DFT results

We ran HSE06 at r²SCAN's lattice on a complex of F on the O site and the H interstitial in zircon-type ZrSiO4 (charge -1, C1 symmetry) and found that its bond length r(H–Si) in the defect centre is 1.462 Å and its bond length r(F–Si) in the defect centre is 1.977 Å.

When a complex of a substitutional Ag atom and the H interstitial in Si (charge -1, Cs symmetry) is calculated with r²SCAN, the d(H–Si) at the defect (64-atom host supercell, 1 k-point) is 1.533 Å and the net μ_spin is 1 Bohr magnetons.

We ran HSE06 at r²SCAN's lattice on Si on N's site next to interstitial H in beta-Si3N4 (P63/m) (charge 0, C1 but nearly Cs symmetry) and found that its bond length r(H–Si) in the defect centre is 1.479 Å.

When a complex of Si on the B site and the H interstitial in h-BN (at the measured lattice, charge 0, C3v symmetry) is calculated with HSE06, the bond length r(H–Si) in the defect centre is 1.440 Å.

We ran r²SCAN on a complex of Cl on the C site and the H interstitial in 4H-SiC (4H polytype, charge 0, Cs symmetry) and found that its bond length r(H–Si) in the defect centre is 1.480 Å and its net μ_spin is 0 Bohr magnetons.

We ran PBEsol at r²SCAN's lattice on interstitial H next to interstitial O in zinc-blende SiGe (F-43m) (an ordered alloy, charge -1, Cs symmetry) and found that its d(H–Si) at the defect (64-atom host supercell, 1 k-point) is 1.653 Å and its d(O–Si) at the defect (64-atom host supercell, 1 k-point) is 1.652 Å.

When a complex of Zr on the Si site and the H interstitial in α-quartz SiO2 (charge -1, C1 symmetry) is calculated with r²SCAN, the d(H–Si) at the defect (72-atom host supercell, 1 k-point) is 1.723 Å and the net μ_spin is 0 Bohr magnetons.